Simulation summary

Task: estimate the r2SCAN with hybrid band edges result for amorphous Zr1O1.45N0.36 on monolayer WSe2 (remark: a learned potential made the glass; this method failed its lab check).
Answer: electron barrier 0.966 eV and hole barrier 1.41 eV

Q: What does r2SCAN with HSE06 band edges give for Ni2In3/ZnO(10-10) (remark: this method failed its lab check)?
A: The electron barrier is -0.07 eV and the hole barrier is 2.57 eV.

Q: What does r2SCAN with HSE06 band edges give for Dy/CdSe(10-10) (remark: this method failed a lab check: a barrier's change between two contacts on one III–V crystal; this method failed a lab check: a barrier's change between two nitrides or other such compounds on Si or Ge; 4f levels left out)?
A: The electron barrier is -0.52 eV and the hole barrier is 1.94 eV.

Q: What does r2SCAN+rVV10 with HSE06 band edges give for the Cu(111)/wolframite-type ZnWO4(010) interface?
A: The electron barrier is 0.74 eV.

Q: What does r2SCAN+rVV10 with HSE06 band edges give for a TaAs2(100) [C2/m] contact to Na2S(111) [Fm-3m] (remark: this method failed a lab check: a barrier's change between two metals on one substrate)?
A: The electron barrier is 1.09 eV and the hole barrier is 2.49 eV.

Task: estimate the r2SCAN+rVV10 with HSE06 band edges result for the CuPd(110)/thortveitite-type Y2Si2O7(110) interface.
Answer: electron barrier 2.92 eV

Q: What does r2SCAN meta-GGA give for O as an interstitial at the interface of NiGe(212) on Ge(001) (1.55×10¹⁴ per cm²) (remark: another sort of site lies lower; the Fermi level reaches a band edge; an idealized interface; this method failed its lab check)?
A: The electron barrier is 0.34 eV and the hole barrier is 0.02 eV.

Task: estimate the r2SCAN with HSE06 band edges result for YH2/3C-SiC(110) (remark: this method failed its lab check).
Answer: electron barrier 0.43 eV and hole barrier 1.79 eV